Computed values

## gas-phase dissociative ionization e⁻ + BH3(NMe3) → BH3 + NMe3⁺ + 2 e⁻
B2GP-PLYP-D3(BJ)//ωB97X-D3(BJ) results
remark: not checked against measurements
thermochemical threshold energy at 0 K: 9.18 eV

## ZB GaAs, P in an interstitial position, in the most stable geometry along its diffusion pathway
PBEsol results
remark: the same calculation in r2SCAN missed its lab check
relaxation volume (charge -1, Fermi level at the valence band top): 22.2 Å³
relaxation volume (charge -1, Fermi level at the conduction band bottom): 5.0 Å³

## unmodified HfO$_{2}$(-111) in the monoclinic phase, ordered monolayer of the amine C12H27N (R-NH2 → RNH2*, R = dodecyl), 2-molecule cell, 4.58 molecules/nm²
rev-vdW-DF2 results
remark: this kind of calculation missed its lab check; such changes were mostly too negative
change in work function on coating (the step in the vacuum level, with no band bending): -2.72 eV

## bare Mo(110), reaction Ru(EtCp)2 → C14H17Ru* + H* (by C-H scission; Ru(EtCp)2 = bis(ethylcyclopentadienyl)ruthenium) at a full inhibitor layer of butanethiol (bound by BuSH → C4H9S* + ½ H2; 5.9 per nm²), less one molecule per cell,, 1.54 nm² cell
rev-vdW-DF2//r2SCAN+rVV10 results
remark: not checked against measurements; the inhibitors move aside, over an unknown barrier
reaction energy (from the separated reactants to the adsorbed products): 0.57 eV

## MgF2(110), reaction MgBr2* → Mg vacancy + MgBr2(g) at a top Mg atom (originally bonded to 5 F), 1.58 nm² cell
ωB97M-V//r2SCAN+rVV10 results
remark: not checked against measurements; a state may be metastable
desorption energy of the etch product: 4.17 eV

## neutral He atom interacting with a neutral Sn atom in vacuum, lowest electronic state found, head-on collision, vs. center-of-mass energy
scalar-relativistic CCSD(T) results
remark: not checked against measurements
distance of closest approach (at 1 eV): 1.786 Å
distance of closest approach (at 3 eV): 1.488 Å
distance of closest approach (at 10 eV): 1.190 Å
distance of closest approach (at 30 eV): 0.939 Å
distance of closest approach (at 100 eV): 0.670 Å
distance of closest approach (at 300 eV): 0.4559 Å

## zinc-blende GaP (space group F-43m), interstitial Cu
r2SCAN with HSE06 band edges results
remark: a lower state may be missing; less sure for a partly filled d or f shell; may be too deep; only probably shallow
transition level above valence band (+1/0): 2.11 eV
transition level below conduction band (+1/0): 0.15 eV

## silicon (110) passivated with hydrogen except at the sites involved, reaction Si2Cl6(g) → Si2Cl5* + Cl* (dissociative adsorption) at two bonded surface atoms (bare Si and bare Si), 1.25 nm² supercell
RPBE//r2SCAN+rVV10 results
remark: r2SCAN+rVV10 missed its lab check on barriers
activation barrier (from the adsorbed state): 0.55 eV
transition-state energy (relative to the separated reactants): 0.81 eV
reverse barrier: 1.63 eV
overall barrier (largest rise from any state to a later one): 0.81 eV

## monoclinic Ga$_{2}$O$_{3}$, As substitutional on O, charge 0, spin 1/2, on the O site with 3 Ga at a mean 1.91 Å, about Cs symmetry, nucleus: Ga with 3 O at 1.83 to 1.84 Å and 1 As at 2.26 Å, 2.26 Å from the atom with the most spin
DD-PBE0 on HSE06 geometries results
remark: this charge is never the stable one; the isotropic part lacks core polarization
isotropic ⁶⁹Ga hyperfine coupling a: -56.2 MHz
axial ⁶⁹Ga hyperfine coupling b (A∥ = a + 2b): 3.80 MHz

## InGaZnO4 (R3m) with F on 2.78% of the O sites (1.4×10²¹ cm⁻³), crystal with Ga and Zn in separate layers, periodic array of neutral dopants, site beside 1 Ga and 3 Zn, at the undoped r2SCAN lattice, site symmetry m, no spin-orbit coupling
LAK on r2SCAN geometries results
remark: the same calculation in HSE06 missed its lab check; another form is close in energy, and other methods may prefer it
Fermi level above the valence band edge: 3.317 eV
rise of the absorption edge: 1.350 eV
optical effective mass of the electrons: 0.466 m_e
unscreened plasma energy: 2.01 eV

## bare TiN(100), F atom (bonded to Mo; 2.7 Å above the adsorbate-free surface's top heavy atom) of intact adsorbed MoF6, coverage 0.86 per nm²
RPBE ΔSCF on r2SCAN+rVV10 geometries results
remark: its lab check passed, but had no case like this
core-level F 1s binding energy (from the Fermi level, calibrated to one measured line): 683.35 eV

## uncovered (110) face of tungsten, O atom (bonded to C, and to W of the surface; accepting an H bond from O) of intact adsorbed hexafluoroacetylacetone (enol), coverage = 0.88/nm2
r2SCAN ΔSCF on r2SCAN+rVV10 geometries results
remark: its lab check passed, but had no case like this
core-level O 1s binding energy (from the Fermi level, calibrated to one measured line): 531.14 eV

## AlHI$_{2}$ on the mixed aluminum/cobalt-terminated CoAl (110) surface
rev-vdW-DF2 results
remark: an adsorbate has partly split; some starts fell apart, so it may be short-lived
shortest bond from adsorbate Al to surface Co: 2.37 Å
shortest bond from adsorbate Al to surface Al: 2.83 Å
shortest bond from adsorbate I to surface Co: 2.57 Å
shortest bond from adsorbate I to surface Al: 3.08 Å
Al-H bond length within the adsorbate: 1.59 Å
Al-I bond length within the adsorbate: 3.10 Å

## dissociation of gaseous SrH into Sr and H atoms
PBE0-D3(BJ)//ωB97X-D3(BJ) results
remark: not checked against measurements
bond dissociation energy at 0 K: 1.76 eV

## reaction Ni(dmap)2* → Ni(CH3N(CH3)CHCH(CH3)O)(dmap)* + H* on Si-terminated NiSi2(111), dmap: 1-dimethylamino-2-propoxide
r2SCAN+rVV10//rev-vdW-DF2 results
remark: this method puts whole depositions too far uphill
reaction energy (each species adsorbed separately): -1.81 eV

## clean (111) facet of Cu, reaction Ru(tmm)(CO)3 → Ru(tmm)(CO)2* + CO* (Ru(tmm)(CO)3 = tricarbonyl(trimethylenemethane)ruthenium) at a full inhibitor layer of acetylacetone (enol) (bound by Hacac → C5H7O2* + ½ H2; 2.7 per nm²), less one molecule per cell,, 1.48 nm² periodic slab, gas held at 10 Pa
transition-state theory on optB88-vdW//r2SCAN+rVV10 results
remark: not checked against measurements; an unconfirmed saddle; the inhibitors move aside, over an unknown barrier; with estimated vibrations
Arrhenius activation energy of the reaction from the adsorbed state (250 °C): 0.58 eV
log10 of the rate constant of the reaction from the adsorbed state in s⁻¹ (250 °C): 7.5
log10 of the reverse rate constant in s⁻¹ (250 °C): 3.3
log10 of the forward rate per site in s⁻¹, ignoring the reverse reaction (250 °C): 0.0